Simulation summary

1. a free-standing (001) film of 6 cation layers cut from polar orthorhombic (Pca21) ZrO2, polar axis c, at -3% biaxial strain, with 1 × (OH⁻ added on the positive face and H⁺ added on the negative face) per 25 Å² cell: HSE06 on r2SCAN+rVV10 geometries (remark: not checked against measurements) surface energy γ (mean of both faces, relative to the equally strained crystal and free H2O at 0 K) 1.17 J m⁻², energy relative to the bulk monoclinic (P21/c) phase without strain and free H2O at 0 K 453.8 meV per cation, energy of the corresponding bulk at the same strain with respect to unstrained monoclinic (P21/c) bulk 147.8 meV per cation
2. freestanding HfO2 membrane with (010) faces and 6 cation layers, derived from the monoclinic P21/c polymorph, surface loading of 1 NH3 for every 26 Å² of each face: PBEsol on r2SCAN+rVV10 geometries (remark: not checked against measurements) surface energy γ (mean of both faces, relative to the crystal and free NH3 at 0 K) 0.94 J m⁻², energy above the monoclinic bulk (space group P21/c), with NH3 referenced to the free molecule at 0 K 258.0 meV per cation, ΔE per adsorbed NH3 with respect to the clean film (negative when adsorption is favored) -0.883 eV
3. substrate-free Hf0.5Zr0.5O2 film with a thickness of 6 cation layers, cut parallel to the (101) plane of the polar Pca21 crystal, polarization along the c axis, alternating Hf/Zr layers, per 37 Å² surface cell: 3 adsorbed H2O per side, 1 H⁺ moved from the positive to the negative side: one-shot HSE06 on r2SCAN+rVV10 orbitals and geometries (remark: not checked against measurements) surface energy γ (mean of both faces, relative to the crystal and free H2O at 0 K) -0.03 J m⁻², energy above the monoclinic bulk (space group P21/c), with H2O referenced to the free molecule at 0 K 54.0 meV per cation, E_rel of the parent crystal (reference: bulk monoclinic P21/c) 66.1 meV per cation, H2O uptake energy per cell with respect to the clean slab (negative values favor uptake) -7.985 eV